Relaxed structures from a DFT study of these cases:
- a Si vacancy with added H near the interface of Si3N4 on Si(001)
- a Si vacancy near the interface of Si3N4 on Si(001)

They can include metastable forms and reference structures, such as a clean host or a free molecule. Learned potentials proposed many of the starting structures, and made any amorphous part.

A periodic cell (H19N72Si162, charge -3), relaxed in r2SCAN:
253
Lattice="11.5491 0 0 0 11.5491 0 0.5542 0.4135 28.1478" pbc="T T T"
N 6.853 3.54 0.018
N 11.396 5.034 0.067
Si 6.574 8.953 0.065
N 6.564 10.641 0.121
H 0.147 5.971 0.311
N 4.039 3.94 0.453
N 4.163 0.219 0.565
Si 9.717 0.464 0.802
Si 9.929 4.566 0.99
Si 9.729 8.467 0.978
Si 2.48 3.475 1.149
Si 5.64 3.809 1.219
Si 2.553 11.527 1.245
Si 2.822 7.743 1.331
Si 5.651 11.424 1.419
Si 5.213 7.839 1.553
Si 9.972 2.38 2.224
Si 2.134 5.684 2.351
Si 9.778 6.403 2.378
Si 5.891 5.815 2.517
Si 9.64 10.219 2.476
Si 5.989 1.934 2.581
Si 2.167 9.651 2.583
Si 2.27 1.82 2.702
Si 5.723 9.688 2.932
Si 8.033 2.187 3.721
Si 0.19 6.071 3.706
Si 0.207 2.167 3.791
Si 7.88 6.066 3.773
Si 0.104 9.901 3.771
Si 3.97 5.794 3.897
Si 7.833 9.868 3.948
Si 4.142 1.955 4.06
Si 3.845 9.749 4.227
Si 0.19 4.129 5.117
Si 7.936 4.101 5.125
Si 0.176 7.944 5.149
Si 0.17 0.246 5.196
Si 7.894 0.297 5.219
Si 7.858 7.907 5.243
Si 4.048 3.951 5.318
Si 3.95 7.72 5.339
Si 4.006 0.143 5.497
Si 9.838 4.09 6.527
Si 9.806 0.221 6.593
Si 2.063 4.05 6.584
Si 6.025 4.057 6.575
Si 2.018 7.86 6.636
Si 5.939 7.86 6.612
Si 9.814 7.882 6.553
Si 2.014 0.219 6.698
Si 6.015 0.213 6.688
Si 9.815 2.186 7.925
Si 9.818 5.981 7.948
Si 9.805 9.812 7.917
Si 2.044 2.17 8.001
Si 5.977 2.171 7.991
Si 2.054 5.95 7.987
Si 5.973 5.957 7.977
Si 2.063 9.787 7.988
Si 5.976 9.783 7.98
Si 4.012 2.175 9.314
Si 7.914 2.188 9.328
Si 4.012 5.971 9.307
Si 7.896 5.972 9.331
Si 4.019 9.802 9.313
Si 7.909 9.782 9.319
Si 11.688 9.794 9.338
Si 11.687 2.183 9.364
Si 11.707 5.954 9.365
Si 4.018 0.203 10.614
Si 7.898 0.21 10.599
Si 11.72 0.208 10.64
Si 4.003 4.089 10.707
Si 4.016 7.876 10.706
Si 7.882 7.87 10.725
Si 11.713 7.878 10.731
Si 7.864 4.094 10.751
Si 11.736 4.08 10.782
Si 5.971 0.322 11.916
Si 9.796 0.18 11.983
Si 2.095 0.326 11.975
Si 2.127 4.038 12.141
Si 5.905 4.039 12.086
Si 9.796 4.053 12.113
Si 9.794 7.799 12.117
Si 2.098 7.899 12.104
Si 5.936 7.882 12.093
Si 9.797 9.789 13.343
Si 2.091 9.944 13.311
Si 5.975 9.949 13.253
Si 5.592 2.112 13.398
Si 9.784 2.075 13.364
Si 2.433 2.116 13.479
Si 2.139 5.994 13.527
Si 5.867 5.965 13.502
Si 9.799 5.909 13.603
Si 7.701 2.022 14.442
Si 0.294 2.033 14.499
Si 4.057 10.261 14.575
Si 7.857 9.769 14.663
Si 11.722 9.807 14.697
Si 7.774 5.827 14.905
Si 11.791 5.907 14.971
Si 4.005 6.117 14.996
H 4.146 1.81 15.74
Si 4.117 8.375 15.886
Si 7.829 11.753 15.906
Si 11.661 11.763 15.982
Si 7.793 3.693 16.058
Si 11.769 3.745 16.081
Si 7.765 7.864 16.106
Si 11.838 7.974 16.209
Si 4.031 0.421 16.267
Si 9.786 3.146 17.236
H 9.604 9.789 17.173
Si 9.69 0.686 17.251
Si 9.732 8.292 17.276
Si 5.902 8.522 17.414
Si 2.35 8.677 17.353
Si 6.063 11.657 17.44
Si 1.966 11.776 17.418
Si 3.984 4.187 17.47
Si 6.154 3.146 17.717
Si 1.795 3.237 17.803
N 6.105 10.079 18.22
N 2.099 10.22 18.268
N 6.394 1.474 18.531
N 1.529 1.575 18.541
N 2.764 7.406 18.518
H 6.359 6.597 18.704
N 5.646 7.322 18.675
N 9.797 3.972 18.878
H 11.568 7.162 18.894
H 6.891 10.02 18.879
N 6.693 4.309 18.988
N 1.285 4.504 18.971
N 4.011 5.016 19.327
Si 4.174 6.822 19.347
Si 9.905 11.144 19.379
Si 1.348 7.314 19.507
N 11.115 9.875 19.458
Si 9.814 8.688 19.589
Si 8.251 4.04 19.698
Si 11.297 4.215 19.768
Si 1.231 10.126 19.78
Si 0.717 1.317 20.083
N 8.727 10.043 20.105
Si 5.407 4.234 20.18
N 10.612 0.81 20.317
Si 6.469 1.635 20.25
Si 2.417 4.861 20.261
H 9.992 1.598 20.474
N 1.63 8.705 20.535
N 7.845 2.602 20.674
N 5.132 2.657 20.715
N 0.471 2.888 20.678
N 1.739 6.316 20.801
N 1.565 11.496 20.838
H 4.024 10.244 20.862
N 9.308 7.743 20.993
H 6.162 8.688 20.991
N 8.399 5.036 21.119
N 4.144 7.106 21.131
N 10.955 5.051 21.287
N 6.019 0.527 21.542
Si 2.575 7.701 21.504
N 5.77 5.082 21.633
H 6.512 5.767 21.552
Si 8.364 9.199 21.588
Si 9.604 6.139 21.692
N 6.632 9.183 21.749
N 3.098 4.35 21.782
N 4 10.372 21.876
Si 8.309 3.582 22.028
Si 11.252 3.478 22.061
Si 4.901 1.757 22.164
Si 4.284 5.678 22.193
Si 2.654 11.444 22.219
Si 5.714 10.539 22.302
N 3.183 1.546 22.364
N 9.793 2.782 22.428
H 11.6 8.734 22.449
Si 2.515 3.079 22.822
H 11.033 11.568 22.796
N 11.322 7.965 23.048
N 2.435 8.06 23.098
N 0.836 3.03 23.223
N 8.978 9.53 23.228
N 9.308 6.407 23.432
N 7.987 3.798 23.74
N 5.453 2.011 23.82
Si 9.832 8.078 23.829
N 2.117 10.818 23.807
N 10.909 11.514 23.808
N 8.233 0.931 23.864
Si 9.108 2.405 23.934
N 4.233 5.93 23.895
Si 1.122 7.418 23.919
N 6.066 10.797 24.01
N 1.375 5.774 24.07
H 4.457 7.906 24.233
Si 9.244 11.068 24.177
Si 2.686 9.229 24.309
Si 6.598 0.858 24.445
N 3.106 3.517 24.351
H 0.612 5.259 24.503
Si 8.406 5.319 24.493
Si 2.839 5.186 24.731
N 4.318 8.805 24.686
Si 11.989 2.729 24.844
Si 0.819 11.527 24.77
N 7.053 6.293 24.884
Si 5.506 5.631 25.01
N 10.286 2.493 25.098
Si 4.481 2.782 25.064
N 1.42 8.416 25.317
Si 5.572 9.749 25.297
N 1.312 1.476 25.525
N 10.111 8.392 25.552
N 5.245 4.132 25.782
N 11.957 4.08 25.891
N 8.823 10.827 25.853
N 9.13 4.879 26.022
N 11.913 10.702 26.142
N 6.585 0.994 26.185
N 3.937 1.721 26.307
Si 10.321 3.717 26.265
N 6.991 8.832 26.27
Si 11.681 9.027 26.262
Si 6.774 7.074 26.441
Si 8.828 9.216 26.356
N 2.821 5.332 26.467
N 4.748 10.567 26.515
N 5.197 6.514 26.553
Si 2.319 1.712 26.94
Si 5.045 0.621 27.002
H 4.058 10.022 27.014
Si 8.015 11.933 27.033
Si 4.447 5.059 27.064
Si 1.423 4.574 27.152
H 10.298 3.261 27.65
Si 8.593 5.084 27.693
N 7.801 6.584 27.678
Si 12.006 11.075 27.826
N 9.051 1.334 27.88
N 2.069 3.181 27.921
H 2.997 8.348 28.045
N 11.612 9.242 28.022
N 2.05 11.882 27.988
H 7.745 2.985 28.117
H 8.378 7.315 28.082
N 8.851 9 28.061

A periodic cell (H19N72Si162, charge -2, net moment 1 μB), relaxed in r2SCAN:
253
Lattice="11.5491 0 0 0 11.5491 0 0.5542 0.4135 28.1478" pbc="T T T"
N 6.86 3.53 0.023
N 11.401 5.027 0.074
Si 6.573 8.947 0.057
N 6.567 10.635 0.123
H 0.132 5.976 0.291
N 4.042 3.933 0.456
N 4.165 0.219 0.569
Si 9.72 0.457 0.798
Si 9.93 4.556 0.984
Si 9.728 8.46 0.974
Si 2.484 3.466 1.146
Si 5.643 3.801 1.217
Si 2.556 11.522 1.243
Si 2.82 7.736 1.329
Si 5.653 11.418 1.416
Si 5.214 7.837 1.552
Si 9.972 2.37 2.221
Si 2.132 5.674 2.344
Si 9.776 6.39 2.376
Si 5.888 5.811 2.513
Si 9.637 10.207 2.477
Si 5.993 1.924 2.582
Si 2.171 9.647 2.583
Si 2.272 1.814 2.704
Si 5.721 9.685 2.934
Si 8.036 2.176 3.728
Si 0.192 6.067 3.701
Si 0.207 2.163 3.79
Si 7.877 6.059 3.773
Si 0.104 9.9 3.769
Si 3.969 5.784 3.894
Si 7.831 9.862 3.953
Si 4.146 1.943 4.062
Si 3.846 9.745 4.229
Si 0.186 4.125 5.115
Si 7.933 4.094 5.125
Si 0.17 7.939 5.139
Si 0.168 0.243 5.196
Si 7.894 0.287 5.226
Si 7.856 7.898 5.24
Si 4.047 3.942 5.312
Si 3.95 7.713 5.332
Si 4.006 0.136 5.502
Si 9.832 4.084 6.525
Si 9.814 7.874 6.547
Si 9.811 0.211 6.597
Si 2.062 4.048 6.576
Si 6.023 4.048 6.571
Si 2.015 7.862 6.622
Si 5.938 7.852 6.606
Si 2.011 0.221 6.695
Si 6.016 0.205 6.691
Si 9.812 2.18 7.926
Si 9.816 5.977 7.945
Si 9.81 9.794 7.921
Si 2.038 2.171 7.999
Si 5.976 2.165 7.991
Si 5.972 5.95 7.972
Si 2.047 5.951 7.976
Si 2.059 9.786 7.982
Si 5.977 9.773 7.979
Si 4.008 2.175 9.31
Si 7.912 2.18 9.327
Si 4.007 5.972 9.296
Si 7.893 5.966 9.329
Si 4.017 9.804 9.304
Si 7.909 9.771 9.319
Si 11.694 9.785 9.346
Si 11.683 2.181 9.363
Si 11.706 5.95 9.362
Si 4.014 0.202 10.606
Si 7.895 0.202 10.594
Si 11.714 0.205 10.637
Si 3.996 4.092 10.696
Si 7.864 4.088 10.746
Si 4.013 7.877 10.693
Si 7.883 7.864 10.725
Si 11.716 7.863 10.739
Si 11.733 4.08 10.78
Si 5.967 0.318 11.909
Si 9.792 0.176 11.981
Si 2.092 0.318 11.965
Si 2.126 4.038 12.138
Si 5.902 4.045 12.071
Si 9.794 4.05 12.112
Si 9.793 7.796 12.119
Si 2.106 7.891 12.107
Si 5.931 7.885 12.079
Si 5.97 9.947 13.249
Si 9.792 9.786 13.343
Si 2.085 9.94 13.305
Si 5.595 2.117 13.378
Si 9.781 2.071 13.362
Si 2.424 2.111 13.465
Si 2.146 5.981 13.543
Si 5.868 5.963 13.492
Si 9.797 5.906 13.603
Si 7.698 2.02 14.438
Si 0.29 2.032 14.498
Si 4.049 10.245 14.568
Si 7.851 9.767 14.661
Si 11.717 9.806 14.693
Si 7.771 5.828 14.899
Si 11.789 5.907 14.973
Si 4.026 6.099 15.008
H 4.196 1.776 15.713
Si 4.113 8.365 15.892
Si 7.825 11.752 15.903
Si 11.66 11.763 15.979
Si 7.79 3.694 16.051
Si 11.761 3.746 16.078
Si 7.76 7.862 16.103
Si 11.831 7.977 16.208
Si 4.033 0.399 16.261
Si 9.688 0.684 17.248
Si 9.781 3.146 17.236
H 9.595 9.786 17.162
Si 9.727 8.291 17.277
Si 5.9 8.522 17.418
Si 2.345 8.675 17.356
Si 6.061 11.654 17.439
Si 1.964 11.777 17.417
Si 3.973 4.198 17.474
Si 6.155 3.152 17.714
Si 1.784 3.241 17.8
N 6.111 10.078 18.22
N 2.096 10.221 18.264
N 6.378 1.481 18.523
N 1.531 1.579 18.536
N 2.758 7.404 18.518
H 6.356 6.598 18.708
N 5.639 7.319 18.672
N 9.793 3.971 18.875
H 11.565 7.16 18.889
H 6.896 10.018 18.881
N 6.689 4.309 18.986
N 1.28 4.505 18.971
N 4.006 5.012 19.325
Si 4.168 6.821 19.348
Si 9.903 11.143 19.38
Si 1.343 7.312 19.509
N 11.114 9.875 19.452
Si 9.812 8.688 19.59
Si 8.248 4.039 19.698
Si 11.292 4.213 19.769
Si 1.229 10.126 19.779
Si 0.72 1.318 20.083
N 8.726 10.043 20.106
Si 6.462 1.637 20.248
Si 5.405 4.236 20.184
N 10.613 0.813 20.309
Si 2.41 4.86 20.264
H 9.993 1.598 20.477
N 1.626 8.704 20.533
N 7.842 2.6 20.669
N 5.127 2.658 20.713
N 0.472 2.889 20.678
N 1.734 6.315 20.803
N 1.565 11.495 20.835
H 4.022 10.241 20.862
N 9.306 7.742 20.992
H 6.16 8.683 20.994
N 8.397 5.033 21.118
N 4.139 7.105 21.129
N 10.951 5.049 21.287
N 6.016 0.527 21.538
Si 2.572 7.701 21.504
N 5.767 5.085 21.633
H 6.51 5.77 21.552
Si 8.362 9.197 21.59
Si 9.602 6.137 21.691
N 6.631 9.181 21.749
N 3.096 4.35 21.783
N 3.998 10.37 21.877
Si 8.308 3.579 22.026
Si 11.25 3.476 22.061
Si 4.898 1.756 22.163
Si 4.282 5.678 22.195
Si 2.653 11.443 22.219
Si 5.712 10.538 22.3
N 3.181 1.545 22.363
N 9.792 2.777 22.425
H 11.6 8.733 22.452
Si 2.514 3.077 22.823
H 11.033 11.561 22.798
N 11.321 7.962 23.048
N 2.434 8.057 23.098
N 0.834 3.027 23.224
N 8.976 9.527 23.229
N 9.306 6.404 23.432
N 7.988 3.795 23.739
N 5.451 2.008 23.82
Si 9.831 8.074 23.829
N 2.115 10.816 23.808
N 10.908 11.511 23.81
N 8.233 0.927 23.866
Si 9.107 2.401 23.933
N 4.233 5.928 23.898
Si 1.121 7.415 23.919
N 6.064 10.794 24.01
N 1.374 5.77 24.072
H 4.454 7.904 24.237
Si 9.244 11.064 24.177
Si 2.684 9.226 24.308
Si 6.598 0.856 24.444
N 3.105 3.514 24.353
H 0.611 5.256 24.503
Si 8.405 5.316 24.492
Si 2.838 5.184 24.733
N 4.316 8.801 24.691
Si 11.99 2.725 24.844
Si 0.818 11.523 24.77
N 7.054 6.29 24.888
Si 5.506 5.628 25.011
N 10.285 2.49 25.097
Si 4.48 2.779 25.064
N 1.42 8.412 25.317
Si 5.569 9.748 25.296
N 1.31 1.472 25.529
N 10.112 8.386 25.553
N 5.246 4.128 25.783
N 11.958 4.076 25.893
N 8.824 10.823 25.855
N 9.13 4.877 26.023
N 11.912 10.697 26.143
N 6.586 0.991 26.186
N 3.936 1.72 26.31
Si 10.321 3.714 26.263
N 6.991 8.828 26.28
Si 11.681 9.021 26.261
Si 6.774 7.067 26.445
Si 8.831 9.212 26.357
N 2.822 5.325 26.471
N 4.751 10.565 26.52
N 5.197 6.51 26.558
Si 2.318 1.708 26.941
Si 5.045 0.62 27.001
H 4.049 10.024 27.007
Si 8.015 11.928 27.032
Si 4.449 5.053 27.064
Si 1.424 4.569 27.153
H 10.297 3.257 27.649
Si 8.593 5.078 27.691
N 7.798 6.576 27.686
Si 12.008 11.069 27.824
N 9.048 1.328 27.887
N 2.067 3.176 27.928
H 2.999 8.34 28.044
N 11.614 9.237 28.025
N 2.05 11.877 27.993
H 7.753 2.975 28.122
H 8.381 7.308 28.083
N 8.852 8.992 28.064

A periodic cell (H19N72Si162, charge -1), relaxed in r2SCAN:
253
Lattice="11.5491 0 0 0 11.5491 0 0.5542 0.4135 28.1478" pbc="T T T"
N 6.863 3.532 0.026
Si 6.564 8.95 0.042
N 11.403 5.03 0.088
N 6.559 10.639 0.121
H 0.118 5.989 0.279
N 4.04 3.934 0.46
N 4.161 0.227 0.573
Si 9.717 0.457 0.798
Si 9.924 4.563 0.979
Si 9.72 8.466 0.97
Si 2.482 3.463 1.143
Si 5.642 3.802 1.212
Si 2.552 11.523 1.24
Si 2.822 7.732 1.33
Si 5.651 11.419 1.413
Si 5.217 7.838 1.55
Si 9.971 2.373 2.219
Si 2.133 5.669 2.343
Si 9.775 6.393 2.377
Si 5.89 5.811 2.508
Si 9.637 10.205 2.483
Si 5.998 1.924 2.58
Si 2.172 9.643 2.582
Si 2.272 1.812 2.708
Si 5.725 9.684 2.932
Si 8.042 2.172 3.732
Si 0.194 6.063 3.7
Si 0.205 2.159 3.793
Si 7.878 6.055 3.772
Si 0.106 9.889 3.772
Si 3.973 5.778 3.89
Si 7.834 9.854 3.958
Si 4.152 1.939 4.06
Si 3.85 9.741 4.225
Si 0.192 4.123 5.117
Si 7.942 4.093 5.128
Si 0.179 7.928 5.145
Si 0.174 0.233 5.197
Si 7.904 0.278 5.23
Si 7.862 7.889 5.246
Si 4.057 3.938 5.308
Si 3.96 7.705 5.323
Si 4.015 0.13 5.498
Si 9.842 4.086 6.532
Si 9.82 0.192 6.605
Si 2.074 4.045 6.572
Si 6.03 4.046 6.57
Si 5.942 7.844 6.606
Si 2.033 7.852 6.619
Si 9.822 7.858 6.556
Si 2.022 0.211 6.693
Si 6.024 0.196 6.69
Si 9.828 2.172 7.916
Si 9.822 9.769 7.94
Si 2.053 2.164 7.989
Si 5.991 2.16 7.984
Si 2.069 5.944 7.976
Si 5.98 5.944 7.977
Si 9.829 5.97 7.976
Si 2.08 9.774 7.977
Si 5.986 9.763 7.977
Si 4.022 2.167 9.299
Si 7.93 2.172 9.314
Si 4.022 5.972 9.309
Si 7.891 5.966 9.347
Si 7.909 9.739 9.329
Si 11.724 9.749 9.347
Si 4.033 9.784 9.308
Si 11.7 2.171 9.351
Si 0.192 5.96 9.377
Si 4.035 0.196 10.592
Si 7.932 0.189 10.566
Si 11.722 0.181 10.602
Si 4.011 4.078 10.694
Si 7.882 4.071 10.741
Si 4.03 7.869 10.72
Si 11.742 4.071 10.763
Si 7.876 7.849 10.77
Si 0.221 7.858 10.791
Si 2.098 0.213 11.927
Si 6.006 0.217 11.871
Si 9.818 11.679 11.957
Si 2.137 4.103 12.125
Si 5.912 4.086 12.078
Si 9.813 4.077 12.1
Si 9.817 7.79 12.12
Si 5.916 7.87 12.143
Si 2.172 7.905 12.19
Si 2.174 2.09 13.332
Si 5.873 2.078 13.29
Si 9.819 2.058 13.272
Si 5.954 9.934 13.313
Si 9.832 9.77 13.351
Si 2.214 9.961 13.415
Si 5.862 5.935 13.573
Si 9.819 5.918 13.61
Si 2.187 5.969 13.615
Si 7.849 2.001 14.514
Si 11.753 2.026 14.584
Si 4.036 1.664 14.736
Si 7.886 9.734 14.659
Si 11.764 9.795 14.691
Si 4.163 10.596 14.703
Si 7.809 5.832 14.915
Si 11.796 5.936 14.991
Si 4.039 6.001 15.153
Si 4.18 8.529 15.91
Si 7.898 11.704 15.912
Si 11.649 11.721 16.004
Si 7.846 3.714 16.073
Si 11.733 3.789 16.1
Si 7.79 7.858 16.13
Si 0.331 8.003 16.238
Si 3.989 3.419 16.53
H 3.194 0.665 16.889
H 9.614 9.79 17.149
Si 9.712 0.681 17.295
Si 9.795 3.152 17.266
Si 9.762 8.299 17.289
Si 2.413 8.731 17.388
Si 6.086 11.589 17.406
Si 1.897 0.26 17.489
Si 5.936 8.528 17.464
Si 6.158 3.094 17.633
Si 1.785 3.227 17.762
N 6.201 10.073 18.254
N 2.097 10.267 18.297
N 6.333 1.444 18.48
N 2.792 7.453 18.527
N 1.463 1.608 18.556
H 6.337 6.549 18.656
N 5.666 7.313 18.688
N 9.796 3.98 18.872
N 6.638 4.262 18.919
N 1.332 4.485 18.947
H 11.603 7.184 18.875
H 6.908 10.039 19
N 4.013 5.075 19.417
Si 4.187 6.808 19.369
Si 9.902 11.153 19.432
Si 1.374 7.337 19.512
N 11.112 9.891 19.474
Si 9.809 8.703 19.602
Si 8.215 4.036 19.663
Si 11.32 4.231 19.761
Si 1.227 10.145 19.816
Si 0.691 1.344 20.121
N 8.718 10.056 20.116
Si 6.426 1.641 20.226
Si 5.358 4.257 20.154
Si 2.47 4.878 20.243
N 10.59 0.829 20.357
H 9.964 1.605 20.55
N 7.818 2.601 20.636
N 1.635 8.722 20.551
N 5.096 2.66 20.679
N 0.459 2.916 20.687
N 1.755 6.325 20.789
H 3.992 10.236 20.881
N 1.546 11.521 20.858
N 9.287 7.753 20.985
N 8.379 5.039 21.073
H 6.109 8.624 21.075
N 4.168 7.154 21.164
N 10.944 5.077 21.267
N 5.996 0.539 21.527
Si 2.588 7.708 21.516
N 5.776 5.058 21.639
H 6.512 5.75 21.56
Si 8.338 9.2 21.596
Si 9.581 6.144 21.669
N 3.082 4.361 21.802
N 6.612 9.195 21.753
N 3.979 10.386 21.892
Si 8.276 3.593 21.999
Si 11.233 3.51 22.063
Si 4.878 1.776 22.15
Si 4.29 5.682 22.188
Si 2.641 11.463 22.24
Si 5.694 10.553 22.3
N 3.164 1.563 22.372
N 9.769 2.803 22.402
H 11.593 8.739 22.453
Si 2.496 3.099 22.83
H 11.025 11.568 22.8
N 11.309 7.969 23.047
N 2.419 8.065 23.107
N 0.812 3.045 23.226
N 8.964 9.536 23.227
N 9.283 6.412 23.41
N 7.967 3.81 23.719
N 5.438 2.023 23.811
Si 9.817 8.08 23.821
N 2.102 10.828 23.821
N 10.894 11.52 23.811
N 8.22 0.94 23.857
Si 9.089 2.42 23.913
N 4.225 5.932 23.899
Si 1.107 7.422 23.922
N 6.049 10.811 24.01
N 1.358 5.779 24.085
H 4.444 7.915 24.238
Si 9.229 11.077 24.172
Si 2.671 9.233 24.313
Si 6.584 0.873 24.439
N 3.081 3.52 24.368
H 0.598 5.266 24.522
Si 8.386 5.328 24.476
Si 2.829 5.194 24.733
N 4.304 8.81 24.697
Si 11.975 2.736 24.844
Si 0.8 11.531 24.776
N 7.04 6.303 24.886
Si 5.495 5.634 25.01
N 10.266 2.506 25.081
Si 4.466 2.789 25.061
N 1.406 8.419 25.323
Si 5.556 9.761 25.293
N 1.289 1.48 25.536
N 10.098 8.389 25.55
N 5.239 4.132 25.785
N 11.941 4.078 25.906
N 8.812 10.832 25.852
N 9.114 4.891 26.01
N 11.892 10.704 26.148
N 6.578 1.003 26.185
N 3.925 1.725 26.311
Si 10.3 3.724 26.252
N 6.982 8.836 26.285
Si 11.667 9.025 26.259
Si 6.764 7.073 26.443
Si 8.822 9.22 26.351
N 2.814 5.331 26.477
N 4.748 10.573 26.528
N 5.189 6.514 26.564
Si 2.307 1.713 26.938
Si 5.038 0.63 26.999
H 4.033 10.036 27
Si 8.005 11.935 27.027
Si 4.441 5.056 27.064
Si 1.417 4.573 27.155
H 10.248 3.262 27.636
Si 8.585 5.087 27.68
N 7.786 6.583 27.69
Si 12.002 11.069 27.826
N 9.04 1.324 27.897
N 2.059 3.18 27.936
H 2.996 8.332 28.047
N 11.608 9.238 28.028
N 2.042 11.88 27.996
H 7.756 2.978 28.12
H 8.377 7.314 28.075
N 8.846 8.999 28.062
